First-principles data

At the DD-RSH-CAM level, Pt_Zr in zirconia (P4_2/nmc) shows a distance between Pt and its nearest neighbor O in the -4 charge state of 1.96 angstrom and a Δr(Pt) from the lattice site, q = -4 of 1.26 angstrom. At the DD-RSH-CAM level, Pt on Al's site in α-Al2O3 (R-3c) shows a distance between Pt and its nearest neighbor O in the +3 charge state of 1.91 angstrom, a Δr(Pt) from the lattice site, q = +3 of 0.13 angstrom, a distance between Pt and its nearest neighbor O in the +2 charge state of 1.89 angstrom, a Δr(Pt) from the lattice site, q = +2 of 0.10 angstrom, a distance between Pt and its nearest neighbor O in the +1 charge state of 1.97 angstrom and a Δr(Pt) from the lattice site, q = +1 of 0.09 angstrom.